DFT results

| compound | symmetry | method | result |
|---|---|---|---|
| Ti₃VRh₄ | I4/mmm, #139 | DFT-PBEsol | DOS within ~0.2 eV of E_F 1.157 states/eV per atom; spin polarisation in the vicinity of the Fermi level 5.94 %; G_H 68.30 GPa; Hill-averaged Young's modulus 185.2 GPa; elastic tensor component C11 323.5 GPa; elastic tensor component C12 125.5 GPa |
| HfZr3Sn2As2 | P3m1 | r2SCAN+SOC | DOS within ~0.2 eV of E_F 0.679 states/eV per atom |